Simulation summary

Mg₆GeO₈ in Fm-3m by HSE06 hybrid DFT -> calculated minimum direct band gap 6.23 eV, theoretical density 3.91 g/cm3, ΔE vs. competing phases 10 meV per atom
SrCu₂Si in Pmmn by r2SCAN meta-GGA -> magnetic moment 0.0 Bohr magnetons per atom
MoTeSe in P-6m2 by HSE06 hybrid DFT -> calculated Eg 0.8 eV
Ca₁₀Ti₉H₄O₂₆ in Pm by r2SCAN meta-GGA -> formation energy from the elements -3.1 eV per atom
CuCdZnTe₃(010) in Cm by r2SCAN+rVV10 -> vacuum work function 5.5 eV
TiVO₄ in I4₁md by r2SCAN+U -> bulk modulus B 256 GPa
MoTeO₆ in C2/c by r2SCAN+U -> calculated minimum direct band gap 2.18 eV
TiTa₂CN₂(10-11) in P6₃/mmc by r2SCAN meta-GGA -> surface formation energy 2.6 J/m^2
strontium manganite in C222₁ by HSE06 hybrid DFT -> formation energy from the elements -2.3 eV per atom
LiHoS₂ in R-3m by G0W0@r2SCAN (remark: 4f levels left out) -> smallest direct energy gap from single-shot GW with r²SCAN orbitals and eigenvalues 4.70 eV, energy difference between the lowest direct and fundamental quasiparticle gaps (G₀W₀, r²SCAN starting point) 1.09 eV
CeThO₄ in P-3m1 by r2SCAN+rVV10 -> theoretical density 8.70 g/cm3
PNF2 in Cmc21 by r2SCAN+rVV10 -> magnetic moment 0.0 Bohr magnetons per atom